First-principles data

r2SCAN gives Na2TiF6 in P321 an average self-force constant of Na of 57 N/m, an average self-force constant of Ti of 519 N/m and an average self-force constant of F of 128 N/m.
r2SCAN+U predicts that monoclinic Ge2V2O7 in C2/c (at 600 K) has a lattice component of thermal conductivity (κl) of 2.9 W/(m K), a κ_lat without phonon-isotope scattering of 2.9 W/(m K), a polycrystalline lattice thermal conductivity (100 nm grain size) of 2.3 W/(m K), a lattice contribution to the thermal diffusivity of 1.0 mm²/s, an isochoric heat capacity per unit volume of 2.94 MJ/(m³ K) and a heat-capacity-weighted anharmonic linewidth (% of frequency) of 4.9.
r2SCAN gives monoclinic GaCrS3 in C2/c (at 600 K) a median mean free path of heat-carrying phonons of 90 nm, a κ-weighted median phonon speed of 3.4 km/s and a median lifetime of heat-carrying phonons of 22 ps.
r2SCAN with spin–orbit coupling predicts that electron transport in tetragonal DyAgTe2 in P-421m (remark: The undoped crystal's own electrons and holes change the coefficient by 10 μV/K or more up to 10¹⁸ per cm³ at 900 K, and the second set's often at heavier doping and lower temperature too. Those values hang on the gap, and on giving electrons and holes the same relaxation time. r2SCAN usually makes a gap too narrow. In the DFT code and without spin-orbit coupling, HSE06 gives these bands a gap of 1.42 eV) has a maximum S²σ/τ at 300 K for abs(S) ≥ 100 μV/K of 8.5 ×10¹⁰ W/(m K² s) and a maximum S²σ/τ at 600 K for abs(S) ≥ 100 μV/K of 34 ×10¹⁰ W/(m K² s).